Formula; Case; Method; Remark; Thermodynamic charge transition level ε(+1/0) relative to the valence band maximum of monolayer WSe2 [eV]; Transition level below conduction band of monolayer WSe2 (+1/0) [eV]; Trap energy E_T − E_V for the +1/0 transition, with respect to the a-HfO2 valence band [eV]; Thermodynamic transition level (+1/0), energy below the conduction band minimum of amorphous HfO2 [eV]; Thermodynamic charge transition level ε(0/-1) relative to the valence band maximum of monolayer WSe2 [eV]; Transition level below conduction band of monolayer WSe2 (0/-1) [eV]
interstitial hydrogen close to the interface of a-HfO2 on 1L WSe2; 0.4 Å into the monolayer WSe2 from interface 1, bonded to 1 O at charge +1, bonded to 1 Hf at charge -1; HSE06+D3(BJ); "one site in one model; one charge is only metastable; its depth differs with its charge; this method missed its lab check"; 2.78; -1.03; 5.15; 0.41; -0.14; 1.89